DFT results

| formula | method | remark | result |
|---|---|---|---|
| trigonal HfSe2 (0001) with a trigonal SnS2 (0001) overlayer | r2SCAN+rVV10 | - | work of separation per unit area 0.292 J/m²; shortest interatomic distance across the interface 3.75 Å; interface dipole barrier 0.0125 eV |
| cubic AlAs (111)A with a cubic CdS (111)B overlayer, fit 3 | r2SCAN+rVV10 | - | work of separation per unit area 2.19 J/m²; shortest interatomic distance across the interface 2.29 Å; interface dipole barrier 0.457 eV |
| C15 YRh2 (111) with a bcc K (110) overlayer, fit 4 | r2SCAN+rVV10 | - | work of separation per unit area 1.01 J/m²; shortest interatomic distance across the interface 3.15 Å; contact potential difference -0.968 eV |
| orthorhombic CoAsS (100) with a cubic NaCl (100) overlayer, fit 2 | r2SCAN+rVV10 | - | work of separation per unit area 0.380 J/m²; shortest interatomic distance across the interface 2.88 Å; interface dipole barrier -0.417 eV |
| cubic CaS (100) with a cubic CdS (110) overlayer | r2SCAN+rVV10 | - | work of separation per unit area 0.699 J/m²; shortest interatomic distance across the interface 2.69 Å; interface dipole barrier 1.64 eV |
| monoclinic Ta2O5 (111) with a monoclinic InNbO4 (010) overlayer | r2SCAN+rVV10 | - | work of separation per unit area 1.08 J/m²; shortest interatomic distance across the interface 2.07 Å; interface dipole barrier -0.263 eV |
| trigonal Pd3P2S8 (0001) with a cubic K2O (111) overlayer | r2SCAN+rVV10 | - | work of separation per unit area 0.619 J/m²; shortest interatomic distance across the interface 1.66 Å; interface dipole barrier -3.44 eV |
| cubic InSb (110) with a rhombohedral CaCN2 (01-12) overlayer | r2SCAN+rVV10 | - | work of separation per unit area 0.327 J/m²; shortest interatomic distance across the interface 2.36 Å; interface dipole barrier -0.759 eV |
| hexagonal WS2 (0001) with a fluorite ThO2 (110) overlayer | r2SCAN+rVV10 | - | work of separation per unit area 0.453 J/m²; shortest interatomic distance across the interface 3.11 Å; interface dipole barrier -0.371 eV |
| hexagonal AlN (10-10) with an orthorhombic PtSi (100) overlayer | r2SCAN+rVV10 | this method failed a lab check: work of separation | work of separation per unit area 2.20 J/m² |
| orthorhombic HfGeTe4 (010) with a B1 NaI (110) overlayer | r2SCAN+rVV10 | - | work of separation per unit area 0.161 J/m²; shortest interatomic distance across the interface 3.14 Å; interface dipole barrier -0.0745 eV |
| Pna21 MgSiN2(010) on R-3c Ga2O3(01-12) | r2SCAN+rVV10 | - | work of separation per unit area 3.47 J/m²; shortest interatomic distance across the interface 1.68 Å; interface dipole barrier -0.710 eV |
| hexagonal Na3P (0001) with an antifluorite K2Te (111) overlayer, fit 2 | r2SCAN+rVV10 | - | work of separation per unit area 0.341 J/m²; shortest interatomic distance across the interface 3.07 Å; interface dipole barrier -0.399 eV |
| tetragonal Cu2ZnSiTe4 (001) with a bcc Nb (110) overlayer | r2SCAN+rVV10 | this method failed a lab check: work of separation | work of separation per unit area 2.21 J/m² |
| half-Heusler YNiSb (110) with a cubic AlSb (110) overlayer | r2SCAN+rVV10 | - | work of separation per unit area 1.86 J/m²; shortest interatomic distance across the interface 2.70 Å; interface dipole barrier 0.541 eV |
| half-Heusler ThNiSn (100) with a tetragonal TiAl (001) overlayer | r2SCAN+rVV10 | this method failed a lab check: work of separation | work of separation per unit area 3.31 J/m² |
| monoclinic Al2O3 (100) with a hexagonal MoSe2 (0001) overlayer | r2SCAN+rVV10 | - | work of separation per unit area 0.398 J/m²; shortest interatomic distance across the interface 3.20 Å; interface dipole barrier -0.109 eV |
| β-SiB3 (110) with a cubic ZrO2 (111) overlayer | r2SCAN+rVV10 | - | work of separation per unit area 1.99 J/m²; shortest interatomic distance across the interface 1.45 Å; interface dipole barrier -1.27 eV |
| cubic ScF3 (100) with a D03 LaMg3 (100) overlayer | r2SCAN+rVV10 | this method failed a lab check: work of separation | work of separation per unit area 0.751 J/m² |
| orthorhombic CsS (101) with a cubic SrF2 (110) overlayer | r2SCAN+rVV10 | - | work of separation per unit area 0.503 J/m²; shortest interatomic distance across the interface 2.80 Å; interface dipole barrier 1.08 eV |
| cubic AlSb (110) with a cubic Xe (110) overlayer | r2SCAN+rVV10 | - | work of separation per unit area 0.193 J/m²; shortest interatomic distance across the interface 3.63 Å; interface dipole barrier -0.490 eV |
| I41/amd TiO2(112) on I-42m Cu2ZnGeS4(001) | r2SCAN+rVV10 | - | work of separation per unit area 0.515 J/m²; shortest interatomic distance across the interface 1.96 Å; interface dipole barrier 0.598 eV |
| rhombohedral NaInS2 (10-14) with a cubic SrTiO3 (110) overlayer, fit 2 | r2SCAN+rVV10 | - | work of separation per unit area 0.593 J/m²; shortest interatomic distance across the interface 2.22 Å; interface dipole barrier -0.133 eV |
| Fm-3m NaF(100) on Fm-3m Mg2Sn(110) | r2SCAN+rVV10 | - | work of separation per unit area 0.359 J/m²; shortest interatomic distance across the interface 1.99 Å; interface dipole barrier -2.62 eV |